Computed values

formula & system & functional & remark & (+1/-1) charge transition level above the VBM of amorphous InGaZn4O7 [eV] \\
\hline
interstitial H atom in the vicinity of the a-HfO2/a-InGaZn4O7 interface & 0.7 Å inside a-HfO2 from interface 2, coordinated by 1 O (q = +1) or by 1 In and 1 Zn (q = -1) & TASK & one site in one model; one charge is only metastable; its depth differs with its charge; the same calculation in HSE06 missed its lab check & 2.76 \\